We ran HSE12s on CuAl3 [Pm-3n] and found that its average DOS within approximately ±0.2 eV of the Fermi level is 0.356 states/eV per atom.